First-principles data

When a sheet of r-BN [R3m] (2 layers) is calculated with rVV10, the cleaving energy is 0.45 J/m^2.

When the (110) surface of Co2Cu2Al [Imm2] (6.2 Å film) is calculated with r2SCAN, the work function Φ is 4.75 eV.

When the PdPtSi2(010) surface [Pmc21, no. 26] (6.0-Å-thick slab) is calculated with PBEsol, the mean density of states in a window of roughly ±0.2 eV centred on EF is 0.471 states/eV per atom.

We ran r2SCAN on Sb substituting for Cd (site 4 of 4) in MgCd4ZnTe6 [Cm] (1 in 12) and found that its total spin magnetic moment of the cell is 1 Bohr magnetons and its largest local spin magnetic moment μ_spin is 0.347 Bohr magnetons.

We ran PBEsol on the PdCoMn2(110) surface [P4/mmm, no. 123] (8.3-Å-thick slab) and found that its mean density of states in a window of roughly ±0.2 eV centred on EF is 0.974 states/eV per atom, its spin polarization near the Fermi level is 25.54 % and its largest local spin magnetic moment μ_spin is 3.683 Bohr magnetons.

When a selenium-on-chlorine substitution (Se_Cl) in CaCl2 [R-3m, no. 166] (on 1 of 32 sublattice sites) is calculated with PBE+D3(BJ), the total spin magnetic moment of the cell is 1 Bohr magnetons and the largest local spin magnetic moment μ_spin is 0.607 Bohr magnetons.

When the MnSb(11-20) surface [P63/mmc, no. 194] (4.0-Å-thick slab) is calculated with PBEsol, the mean density of states in a window of roughly ±0.2 eV centred on EF is 0.659 states/eV per atom, the spin polarization near the Fermi level is -21.55 % and the largest local spin magnetic moment μ_spin is 3.008 Bohr magnetons.

When ZrHf2C3 [C2/m, no. 12] is calculated with r2SCAN, the average bond length from C to its 6 closest atoms is 2.330 Å.

When Si2GeC [P-4m2, no. 115] is calculated with GFN1-xTB (tight binding), the mean density of states in a window of roughly ±0.4 eV centred on EF is 0.112 states/eV per atom and the highest zone-center phonon frequency of the computed cell is 491.4 cm⁻¹.

When Co3NiB2 [Fmm2] is calculated with PET-OMat-S (machine-learned potential), the bulk elastic modulus is 260 GPa.

When the TaAlO4(001) surface [C2/m, no. 12] (6.1-Å-thick slab) is calculated with HSE03, the EA is 2.00 eV.

When BaPtP [P213] is calculated with PBE, the mean density of states in a window of roughly ±0.4 eV centred on EF is 0.413 states/eV per atom.